{"formula": "lanthanum scandium aluminum oxide (LaScAl2O6)", "sg": "P-3m1, #164", "xc": "HSE", "calculated E_g [eV]": 5.0}
{"formula": "Ni5CuP", "sg": "P4/mmm", "case": "on the lattice of Pt5CuP", "xc": "r²SCAN", "calculated E_g [eV]": 0.0}
{"formula": "cesium sodium manganese hydride (CsNaMnH6)", "sg": "F-43m, #216", "xc": "GGA-PBEsol", "calculated E_g [eV]": 2.2}
{"formula": "intermetallic Cr3Rh13", "sg": "Amm2, #38", "case": "under 4 GPa pressure", "xc": "mBEEF", "calculated E_g [eV]": 0.0}